DFT results

DFT-HSE06 gives PtHfSi (F-43m, cubic) a theoretical smallest direct gap of 2.752 eV. DFT-r2SCAN predicts that Pt5Os (Cmmm, orthorhombic) has a density of states within about 0.2 eV of the Fermi level of 1.234 states/eV per atom. DFT-r2SCAN gives Ga3BP3Sb (P3m1, trigonal) a lattice constant a of 3.801 Å, a lattice constant c of 12.75 Å, a density of 4.524 g/cm³ and a mean distance to the nearest neighbour of 2.311 Å. DFT-r2SCAN predicts that RbCsAu4P2 (I-4m2) has a mean electronic relative permittivity of 7.936 and a long-wavelength refractive index (mean over directions) of 2.817. PET-OMAD-S (machine-learned potential) gives LiVTe2 (P63/mmc) (+2% biaxial strain in the (0001) plane, other dimensions held) an energy relative to the unstrained cell of 7.174 meV/atom and a mean in-plane stress, positive in tension of 2.662 GPa. DFT (LDA) gives LiKTe (P63/mmc, hexagonal) an elastic constant C13 of 14.08 GPa, an elastic constant C33 of 23.90 GPa, an elastic constant C44 of 16.67 GPa, a Poisson's ratio (Hill average) of 0.215, a longitudinal speed of sound in a polycrystal of 3.595 km/s and a transverse speed of sound in a polycrystal of 2.166 km/s. PET-OMat-S (machine-learned potential) gives high-pressure clinoenstatite (MgSiO3) (C2/c, monoclinic) ((001)-plane biaxial strain: -2.25%) a lowest optical phonon at the zone centre (negative if imaginary) of 163.8 cm⁻¹. r2SCAN+rVV10+SOC predicts that CdGe2As2 (R-3m) has a density of states within about 0.2 eV of the Fermi level of 0.234 states/eV per atom. PET-MAD-S 1.6 (machine-learned potential) gives Al3AgAs2Te2 (P-4m2, tetragonal) (remark: without LO-TO splitting) a highest zone-center phonon of 370 cm⁻¹. PET-OMAD-S (machine-learned potential) predicts that Hg4SSe3 (P-4m2) has a volume of 28 Å³ per atom. DFT-PBEsol predicts that ordered Cs1.5Na1.5P (R-3m, rhombohedral) has a formation energy of -0.2 eV per atom. optB88-vdW gives HgSrAsI (R-3m, rhombohedral) a theoretical band gap of 0.0 eV. Stillinger-Weber (force field) predicts that ZnHg2CdTeS3 (Amm2, orthorhombic) (sheared by +4.5% between the [010] and [001] axes) (remark: without LO-TO splitting) has a highest zone-center phonon of 406 cm⁻¹. rev-vdW-DF2 gives PtSnS2Te2 (P2/m, monoclinic) (remark: doubtful: the gap is so narrow that the bands may be crossed or inverted) a theoretical band gap of 0.1 eV. HSE06+BSE predicts that anticotunnite Li2O ((001)-plane biaxial strain: -2.4%) has a binding energy of the lowest direct exciton of 0.989 eV, an energy of the lowest bright exciton of 6.836 eV and a refractive index at 589 nm with excitons of 1.800. Measurements on unstrained Li2O (Fm-3m) find a refractive index of 1.644 (at 589.3 nm, 293 K). PET-OMAD-S (machine-learned potential) gives Zr5TiN6 (P-3m1) a shear modulus (Hill average) of 135.8 GPa, a Young's modulus (Hill average) of 343.8 GPa, an elastic constant C11 of 411.7 GPa, an elastic constant C12 of 135.5 GPa, an elastic constant C13 of 183.8 GPa and an elastic constant C33 of 369.6 GPa. TPSS gives L12 Al3Ti a theoretical band gap of 0.0 eV. As measured, Al3Ti (phase not stated) has a band gap of 0 eV (metallic, no gap). DFT-PBEsol gives BaO (F-43m, cubic) a density of 5.063 g/cm³, a mean distance to the nearest neighbour of 2.537 Å, a lattice constant a of 5.859 Å and a shortest distance from Ba to another atom of 2.537 Å. As measured, BaO (rock salt, Fm-3m) has a density of 5.992 g/cm³ (298 K, X-ray density). HISS gives ordered Hf0.5Zr1.5Hg (P4mm, tetragonal) (remark: without LO-TO splitting) a highest zone-center phonon of 221 cm⁻¹. optB86b-vdW predicts that Fe2NiRu5 (I4/mmm) has a theoretical band gap of 0.0 eV. DFT-PBEsol predicts that Ga2NiY (R-3m, rhombohedral) has an elastic constant C13 of 57.12 GPa, an elastic constant C33 of 136.9 GPa, an elastic constant C44 of 58.93 GPa, a Drude plasma energy (mean over directions) of 4.556 eV, a Drude plasma energy (in the basal plane) of 5.193 eV and a Drude plasma energy (along c) of 2.889 eV. DFT-r2SCAN predicts that ZnInAlS4 (I-4) (on the lattice of ZnGaAlS4) has a mean distance to the nearest neighbour of 2.287 Å and a mean distance from the In site to its 4 nearest neighbours of 2.444 Å. DFT-r2SCAN gives FrRbSe4 (C2/m) (remark: doubtful: it relaxed to a cell whose proportions differ from the given one's by over 8%) a formation energy of -0.7 eV per atom. DFT-HSE06 gives ZrAuZn (P63/mmc) (remark: without LO-TO splitting) a highest zone-center phonon of 249 cm⁻¹.